Calculated properties

| Compound | Space group | Functional | Remark | Alloy formation enthalpy from the Pm-3m parent compounds Y₄Sb₃Bi and Y₄P₃Bi [meV per atom] |
|---|---|---|---|---|
| Y₄SbP₂Bi | P4/mmm, tetragonal | HSE06 | doubtful: it includes the strain energy of another functional's geometry | 51.83 |